DFT results

At the rev-vdW-DF2 level, SiGeC2O8 in P1, triclinic (remark: doubtful: it includes the strain energy of another functional's geometry) shows a ΔH_mix relative to SiCO4 (Cc) and GeCO4 (Cc) of 9.329 meV per atom.